[r2SCAN+rVV10] ordered Rb0.5K0.5NH2 in #6: shortest interlayer contact = 2.22 Å
[r2SCAN+rVV10] AsTeSe2 in #1: shortest interlayer contact = 3.47 Å
[r2SCAN+rVV10] cobalt platinum niobium selenide Co2PtNb4Se12 in #12: shortest interlayer contact = 3.47 Å
[r2SCAN+U+rVV10] Sn2VI6 in C2/m: shortest interlayer contact = 4.13 Å
[r2SCAN+rVV10] manganese niobium selenide MnNb2Se6 in #12: shortest interlayer contact = 3.54 Å
[r2SCAN+rVV10] tantalum nickel sulfide Ta4Ni3S16 in #12: shortest interlayer contact = 3.33 Å
[r2SCAN+rVV10] platinum vanadium selenide PtV2Se6 in #12: shortest interlayer contact = 3.46 Å
[r2SCAN+rVV10] indium selenide InSe3 in #1: shortest interlayer contact = 3.47 Å
[r2SCAN+rVV10] PtS2O6F2 in P-3: shortest interlayer contact = 2.93 Å
[r2SCAN+rVV10] tantalum vanadium selenide TaV2Se6 in #12: shortest interlayer contact = 3.71 Å
[r2SCAN+rVV10] LiC5H3O4N2·H2O in #1: shortest interlayer contact = 1.70 Å